Simulation summary

With LDA, we obtain for GeNNaO (Pmmn, no. 59) a calculated direct band gap of 1.423 eV.